First-principles data

With r²SCAN+SOC, we obtain for the (010) surface of Mg4La2PtAg (Amm2) (8.8 Å film) (remark: doubtful: it includes the strain energy of another functional's geometry) a surface energy per unit area of 0.97 J m-2.

Calculations on a (100)-oriented surface of tetragonal Cl5Fr2OTa (I4mm, #107) (10.6 Å film) with SOGGA (remark: doubtful: it includes the strain energy of another functional's geometry) yield a surface energy per unit area of 0.08 J m-2.

With DFT-HSE06, we obtain for a (110)-oriented surface of tetragonal Co2Fe3Ni3 (P4mm, #99) (3.4 Å film) (remark: doubtful: it includes the strain energy of another functional's geometry) a surface energy per unit area of 1.74 J m-2.

With PET-OMat-S (machine-learned potential), we obtain for a (11-20)-oriented surface of rhombohedral AgBrO2Sr2 (R-3m, #166) (8.0 Å film) a surface energy per unit area of 0.55 J m-2.

With DFT (LDA), we obtain for a (0001)-oriented surface of hexagonal Au2Bi3 (P63/mmc, #194) (20.0 Å film) (remark: doubtful: it includes the strain energy of another functional's geometry) a surface energy per unit area of 0.79 J m-2.

With optB86b-vdW, we obtain for a (100)-oriented surface of tetragonal HgLi2Se4Si (I-42m, #121) (14.3 Å film) (remark: doubtful: it includes the strain energy of another functional's geometry) a surface energy per unit area of 0.58 J m-2.

Calculations on the (010) surface of KRuO3 (P21/c) (8.2 Å film) with DFT-r2SCAN yield a surface energy per unit area of 0.53 J m-2.

Calculations on the (100) surface of Fe2AlB2 (P4/mbm) (8.3 Å film) with DFT-r2SCAN (remark: doubtful) yield a surface energy per unit area of 2.76 J m-2.

With MACE-MPA-0 (machine-learned potential), we obtain for a (10-10)-oriented surface of hexagonal Sb2Sc6W (P-62m, #189) (6.5 Å film) a surface energy per unit area of 0.96 J m-2.

Calculations on a (100)-oriented surface of orthorhombic BaCaP2Zn (Cmc21, #36) (8.3 Å film) with DFT-PBEsol yield a surface energy per unit area of 0.94 J m-2.

Calculations on a (11-20)-oriented surface of hexagonal BiFS (P63mc, #186) (8.1 Å film) with HISS (remark: doubtful: it includes the strain energy of another functional's geometry) yield a surface energy per unit area of 0.35 J m-2.

Calculations on the (010) surface of FeSbSe (P21/c) (12.1 Å film) with PET-OMat-S (machine-learned potential) yield a surface energy per unit area of 0.76 J m-2.

Calculations on a (11-20)-oriented surface of rhombohedral AuCuSn2 (R-3, #148) (11.0 Å film) with r²SCAN+SOC (remark: doubtful: it includes the strain energy of another functional's geometry) yield a surface energy per unit area of 0.75 J m-2.

With DFT (LDA), we obtain for a (101)-oriented surface of tetragonal Pt4Ta (I4/m, #87) (13.3 Å film) (remark: doubtful: it includes the strain energy of another functional's geometry) a surface energy per unit area of 2.69 J m-2.

Calculations on a (11-20)-oriented surface of rhombohedral AgGaZn2 (R3m, #160) (5.8 Å film) with PET-MAD-S 1.6 (machine-learned potential) yield a surface energy per unit area of 0.75 J m-2.

Calculations on the (100) surface of NiCu5 (C2/m) (3.8 Å film) with DFT-PBEsol yield a surface energy per unit area of 1.94 J m-2.

With DFT-HSE06, we obtain for a (11-20)-oriented surface of rhombohedral Fe2LaSi (R-3m, #166) (6.1 Å film) (remark: doubtful: it includes the strain energy of another functional's geometry) a surface energy per unit area of 1.23 J m-2.

With PET-MAD-S 1.6 (machine-learned potential), we obtain for a (11-20)-oriented surface of trigonal Al2Ga2LaY (P-3m1, #164) (4.3 Å film) a surface energy per unit area of 1.34 J m-2.

Calculations on a (110)-oriented surface of tetragonal Ru4TaTi3 (P4/mmm, #123) (4.3 Å film) with PET-MAD-S 1.6 (machine-learned potential) yield a surface energy per unit area of 2.52 J m-2.

Calculations on a (110)-oriented surface of tetragonal CuNi3 (P4/mmm, #123) (5.2 Å film) with vdW-DF-cx (remark: doubtful: it includes the strain energy of another functional's geometry) yield a surface energy per unit area of 2.85 J m-2.

Calculations on a (110)-oriented surface of L21 AlHfPd2 (9.0 Å film) with DFT-r2SCAN yield a surface energy per unit area of 1.61 J m-2.

With DFT-PBEsol, we obtain for a (0001)-oriented surface of trigonal CeCl6Cs2 (P-3m1, #164) (6.0 Å film) a surface energy per unit area of 0.06 J m-2.

With MACE-MPA-0 (machine-learned potential), we obtain for a (001)-oriented surface of tetragonal Ba9Ga4 (I4/m, #87) (8.4 Å film) a surface energy per unit area of 0.29 J m-2.

With SevenNet-l3i5 (machine-learned potential), we obtain for a (100)-oriented surface of monoclinic Cu3NiPt2 (C2/m, #12) (7.8 Å film) a surface energy per unit area of 1.87 J m-2.